Simulation summary

TiMnSe₄ (space group P2/m) by HSE06 → mean density of states in a window of roughly ±0.2 eV centred on EF 0.192 states/eV per atom, spin polarization near the Fermi level 76.69 %, highest spin magnetic moment among all atomic sites 3.617 μ_B
Pt₂Al₃ (space group P-3m1), +2% uniaxial strain parallel to [11-20] by HSE12s → mean density of states in a window of roughly ±0.2 eV centred on EF 0.157 states/eV per atom
Ti8W (space group I4/mmm), on the lattice of V8W by r²SCAN → mean density of states in a window of roughly ±0.2 eV centred on EF 1.448 states/eV per atom
Nb₆MoPd (space group Cmmm), at 6 GPa by LDA → mean density of states in a window of roughly ±0.2 eV centred on EF 0.796 states/eV per atom
Ca₃MgZn₂N₂Bi₂ (space group Pm) by PBEsol → mean density of states in a window of roughly ±0.2 eV centred on EF 0.183 states/eV per atom
Nb₂Se (space group P4/nmm), +1% biaxial strain parallel to (001) by SOGGA → mean density of states in a window of roughly ±0.2 eV centred on EF 0.630 states/eV per atom
MgCu₂GeTe₄ (space group Amm2) by optPBE-vdW → mean density of states in a window of roughly ±0.2 eV centred on EF 0.369 states/eV per atom
YPdAl5 (space group P4/mmm) by v2-sregTM → mean density of states in a window of roughly ±0.2 eV centred on EF 0.311 states/eV per atom